Simulation summary

## ordered Mg₀.₃Zn₀.₇ in P6₃/mmc, No. 194
r2SCAN meta-GGA results
average volume per atom: 16 Å³/atom

## rubidium barium antimonide (RbBaSb) in Pnma, No. 62
r2SCAN meta-GGA results
average volume per atom: 46 Å³/atom

## calcium manganese tin antimonide (Ca₄Mn₄Sn₃Sb) in P4mm, No. 99
r2SCAN meta-GGA results
average volume per atom: 25 Å³/atom

## ordered Hg₀.₅Cd₀.₅P₂ in Pc, No. 7
r²SCAN+rVV10 results
average volume per atom: 23 Å³/atom

## GaCr(BO3)2 in R-3
r2SCAN meta-GGA results
average volume per atom: 9 Å³/atom

## magnesium ruthenium oxide (MgRu₂O₆) in P4₂/mnm, No. 136
r2SCAN meta-GGA results
average volume per atom: 11 Å³/atom

## Hf2Ta in P-3m1
r2SCAN meta-GGA results
average volume per atom: 21 Å³/atom

## NH₄ZnF₃ in P-4m2, No. 115
r²SCAN+rVV10 results
average volume per atom: 8 Å³/atom